First-principles data

Task: estimate the rev-vdW-DF2 result for O adsorbed on Si-terminated ZrSi2(021) (c < a < b axes, O loading 1.6 atoms/nm², energetically preferred site).
Answer: smallest of the three oxygen vibration frequencies in the rigid-lattice approximation 304 cm-1, wavenumber ν̃ of the second highest of three localised oxygen vibrations in a static lattice 337 cm-1 and O vibrational frequency (highest of three modes, frozen lattice) 574 cm-1